Computed values

pristine W(110), tricarbonyl(cycloheptatriene)molybdenum adsorbed on a full inhibitor layer of butylphosphonic acid (bound by BuPO3H2 → PC4H10O3* + ½ H2; 5.4 per nm²), A = 1.48 nm², P = 10 Pa / transition-state theory on rev-vdW-DF2//r2SCAN+rVV10 (remark: not checked against measurements; with estimated vibrations) / log10 of the equilibrium fractional coverage by the intact molecule at 250 °C, ignoring reactions: -9.6